DFT-r2SCAN gives Rb₃CdPb₄ (Pmmn, orthorhombic) an unscreened plasma frequency of 2.28 eV, an rms Fermi velocity ⟨v_F²⟩^(1/2) of 5.14 ×10⁵ m/s, a resistivity–mean free path product (ρλ) of 55.1 ×10⁻¹⁶ Ω m², a lowest Drude plasma frequency of 0.70 eV, a Drude plasma energy (maximum over directions) of 3.18 eV and a best-axis ρλ of 36.0 ×10⁻¹⁶ Ω m².

DFT-r2SCAN gives BaAg2P2 (I4/mmm) an unscreened plasma frequency of 2.04 eV, an rms Fermi velocity ⟨v_F²⟩^(1/2) of 4.97 ×10⁵ m/s, a resistivity–mean free path product (ρλ) of 61.7 ×10⁻¹⁶ Ω m², a lowest Drude plasma frequency of 1.87 eV, a Drude plasma energy (maximum over directions) of 2.12 eV and a best-axis ρλ of 57.4 ×10⁻¹⁶ Ω m².

DFT-r2SCAN gives FeRh₂Pt (Pmm2, orthorhombic) an unscreened plasma frequency of 4.74 eV, an rms Fermi velocity ⟨v_F²⟩^(1/2) of 3.28 ×10⁵ m/s, a resistivity–mean free path product (ρλ) of 8.18 ×10⁻¹⁶ Ω m², a lowest Drude plasma frequency of 3.93 eV, a Drude plasma energy (maximum over directions) of 5.78 eV and a best-axis ρλ of 6.12 ×10⁻¹⁶ Ω m².

DFT-r2SCAN predicts that SrPtAgAl5 (Imm2) has an unscreened plasma frequency of 5.13 eV, an rms Fermi velocity ⟨v_F²⟩^(1/2) of 8.72 ×10⁵ m/s, a resistivity–mean free path product (ρλ) of 17.0 ×10⁻¹⁶ Ω m², a lowest Drude plasma frequency of 4.77 eV, a Drude plasma energy (maximum over directions) of 5.61 eV and a best-axis ρλ of 14.6 ×10⁻¹⁶ Ω m².